Computed values

When a neutral Zn-on-Mg antisite in MgPd5Zn2 in I4/mmm (32-atom cell) is calculated with HSE06, the density of states within about 0.4 eV of the Fermi level is 0.164 states/eV per atom.